Simulation summary

Q: What does TASK give for Al2SeSCl2 [Pm] (-1.2% uniaxial strain along [010]) (remark: doubtful)?
A: The electron effective mass m* is 0.48 m₀.

Task: estimate the r2SCAN result for NbFeBiSrO6 [R3].
Answer: electron effective mass m* 1.42 m₀

Q: What does r2SCAN give for dolomite MgCaC2O6 [R-3] (-0.8% uniaxial strain parallel to [11-20]) (remark: doubtful: two programs disagree under PBEsol)?
A: The electron effective mass m* is 1.66 m₀.

Task: estimate the rev-vdW-DF2 result for 3R-MoS2 (+1.5% shear, axes [1-100] and [0001]) (remark: doubtful).
Answer: electron effective mass m* 0.65 m₀
In experiments on MoS2 (P63/mmc), the electron mass is 0.85 m_e (approximate, electron-doped surface layer, density of order 1e13 cm-2, ARPES).